Computed values

At the r2SCAN meta-GGA level, Au3RhLa2Ge4 in P-4m2, no. 115 shows an imaginary part of the interband dielectric function at 3 eV of 11 and an imaginary part of the interband dielectric function at 5 eV of 8.2.

At the r2SCAN meta-GGA level, PtAsS in Pca2_1, no. 29 shows an imaginary part of the interband dielectric function at 3 eV of 13 and an imaginary part of the interband dielectric function at 5 eV of 10.

At the r2SCAN meta-GGA level, Rh2MnMgC in P4/mmm, no. 123 shows an imaginary part of the interband dielectric function at 3 eV of 14 and an imaginary part of the interband dielectric function at 5 eV of 5.8.

According to r2SCAN meta-GGA, EuRu2Ge2 in I4/mmm has an imaginary part of the interband dielectric function at 3 eV of 12 and an imaginary part of the interband dielectric function at 5 eV of 8.5.

According to r2SCAN meta-GGA, La2Pt3AgZn4 in P-4m2 has an imaginary part of the interband dielectric function at 0.5 eV of 87, an imaginary part of the interband dielectric function at 0.75 eV of 63, an imaginary part of the interband dielectric function at 1 eV of 37, an imaginary part of the interband dielectric function at 1.25 eV of 24, an imaginary part of the interband dielectric function at 1.5 eV of 21 and an imaginary part of the interband dielectric function at 2 eV of 12.

According to r2SCAN meta-GGA, Al2CuS4 in Fd-3m, no. 227 has an imaginary part of the interband dielectric function at 0.5 eV of 22, an imaginary part of the interband dielectric function at 0.75 eV of 5.8, an imaginary part of the interband dielectric function at 1 eV of 6.3, an imaginary part of the interband dielectric function at 1.25 eV of 3.2, an imaginary part of the interband dielectric function at 1.5 eV of 1.1 and an imaginary part of the interband dielectric function at 2 eV of 0.62.

According to r2SCAN meta-GGA, Ti5Sc in P-62m, no. 189 has an imaginary part of the interband dielectric function at 3 eV of 15 and an imaginary part of the interband dielectric function at 5 eV of 5.8.

According to r2SCAN meta-GGA, ZnCa2 in I4/mcm, no. 140 has an imaginary part of the interband dielectric function at 0.5 eV of 58, an imaginary part of the interband dielectric function at 0.75 eV of 24, an imaginary part of the interband dielectric function at 1 eV of 31, an imaginary part of the interband dielectric function at 1.25 eV of 15, an imaginary part of the interband dielectric function at 1.5 eV of 10 and an imaginary part of the interband dielectric function at 2 eV of 3.7.

At the r2SCAN meta-GGA level, Zn2Cu2LaCa2Si4 in Immm, no. 71 shows an imaginary part of the interband dielectric function at 0.5 eV of 37, an imaginary part of the interband dielectric function at 0.75 eV of 35, an imaginary part of the interband dielectric function at 1 eV of 24, an imaginary part of the interband dielectric function at 1.25 eV of 18, an imaginary part of the interband dielectric function at 1.5 eV of 12 and an imaginary part of the interband dielectric function at 2 eV of 12.

According to r2SCAN meta-GGA, Au6YLa5 in Immm, no. 71 has an imaginary part of the interband dielectric function at 3 eV of 4.3 and an imaginary part of the interband dielectric function at 5 eV of 8.9.

At the r2SCAN meta-GGA level, Li2BaIn2Sn2 in R-3m shows an imaginary part of the interband dielectric function at 0.5 eV of 6.9, an imaginary part of the interband dielectric function at 0.75 eV of 13, an imaginary part of the interband dielectric function at 1 eV of 17, an imaginary part of the interband dielectric function at 1.25 eV of 21, an imaginary part of the interband dielectric function at 1.5 eV of 24 and an imaginary part of the interband dielectric function at 2 eV of 26.

At the r2SCAN meta-GGA level, Fe6LiGe4 in R-3m, no. 166 shows an imaginary part of the interband dielectric function at 3 eV of 15 and an imaginary part of the interband dielectric function at 5 eV of 9.9.

At the r2SCAN meta-GGA level, SnPt2 in Pnma, no. 62 shows an imaginary part of the interband dielectric function at 3 eV of 14 and an imaginary part of the interband dielectric function at 5 eV of 9.2.

According to r²SCAN+rVV10, C12H2AgCl2N4 in P2/c, no. 13 has an imaginary part of the interband dielectric function at 3 eV of 5.6 and an imaginary part of the interband dielectric function at 5 eV of 3.5.

At the r2SCAN meta-GGA level, Ga2ZnBaSi in Imm2, no. 44 shows an imaginary part of the interband dielectric function at 0.5 eV of 61, an imaginary part of the interband dielectric function at 0.75 eV of 26, an imaginary part of the interband dielectric function at 1 eV of 19, an imaginary part of the interband dielectric function at 1.25 eV of 19, an imaginary part of the interband dielectric function at 1.5 eV of 22 and an imaginary part of the interband dielectric function at 2 eV of 23.

According to r2SCAN meta-GGA, GaHf2N in P6_3/mmc, no. 194 has an imaginary part of the interband dielectric function at 0.5 eV of 31, an imaginary part of the interband dielectric function at 0.75 eV of 23, an imaginary part of the interband dielectric function at 1 eV of 24, an imaginary part of the interband dielectric function at 1.25 eV of 26, an imaginary part of the interband dielectric function at 1.5 eV of 23 and an imaginary part of the interband dielectric function at 2 eV of 19.